Task: estimate the HSE result for Au on a lattice site adjacent to vanadium at an interstitial site in diamond cubic elemental silicon (#227) (charge +1, spin 1/2, about C2v symmetry, nucleus: Si with 4 Si at 2.36 to 2.37 Å, 4.73 Å from the atom with the most spin, mean of 2 alike) (remark: the ground state is unsure; may be spin-contaminated; the isotropic part lacks core polarization).
Answer: eigenvalue of A(²⁹Si) closest to zero 16.2 MHz, intermediate-magnitude principal value of the ²⁹Si hyperfine tensor 18.3 MHz and silicon-29 hyperfine interaction along the principal axis of strongest coupling 30.0 MHz

Q: What does HSE give for Cr on Si's site in 3C-SiC (F-43m) (3C polytype, charge 0, spin 1, about Td symmetry, nucleus: Si with 4 C at 1.88 to 1.89 Å, 3.09 Å from the atom with the most spin, mean of 12 alike) (remark: the isotropic part lacks core polarization)?
A: The eigenvalue of A(²⁹Si) closest to zero is -13.1 MHz, the intermediate-magnitude principal value of the ²⁹Si hyperfine tensor is -13.3 MHz and the silicon-29 hyperfine interaction along the principal axis of strongest coupling is -16.4 MHz.